{"formula": "free-standing TiO2 in the rutile structure (P42/mnm, (100) slab, thickness = 6 cation layers)", "case": "(2×2) cell, 5 H2O(ads)/54 Å² on each side", "xc": "r2SCAN+rVV10", "remark": "not checked against measurements", "average Bader charge of surface H2O bonded to 1 cation [e]": 0.02}
{"formula": "free-standing (111) slab of polar orthorhombic (Pca21) HfO2 with 5 cation layers", "case": "bulk P along [001], H2O surface density of 6 per 45 Å² on each of the two faces", "xc": "r2SCAN+rVV10", "remark": "not checked against measurements", "average QTAIM charge of H2O with 1 cation neighbor at the surface with positive polarization charge [e]": -0.02}